{"compound": "C₂H₆_ads on ruthenium (101̄5)", "method": "optB88-vdW//rev-vdW-DF2", "remark": "the same calculation in rev-vdW-DF2 missed its lab check on binding energies", "harmonic free energy of adsorption at 10 Pa (200 °C) [eV]": 0.52, "harmonic free energy of adsorption at 10 Pa (300 °C) [eV]": 0.72, "harmonic free energy of adsorption at 10 Pa (400 °C) [eV]": 0.93}
{"compound": "CH₃NCH₂_ads on cobalt (0001)", "method": "r²SCAN+rVV10//rev-vdW-DF2", "remark": "the same calculation in rev-vdW-DF2 missed its lab check on binding energies", "harmonic free energy of adsorption at 10 Pa (200 °C) [eV]": -0.36, "harmonic free energy of adsorption at 10 Pa (300 °C) [eV]": -0.09, "harmonic free energy of adsorption at 10 Pa (400 °C) [eV]": 0.18}